Simulation summary

| Crystal | System | Method | Average distance from each atom to its closest neighbor [angstrom] | Extent of the slab's atomic coordinates along the surface normal [angstrom] | Separation of the closest pair of atoms [angstrom] |
|---|---|---|---|---|---|
| beta-germanium nitride | (0001) slab, film thickness 4.7 Å | PBE | 1.815 | 3.853 | 1.762 |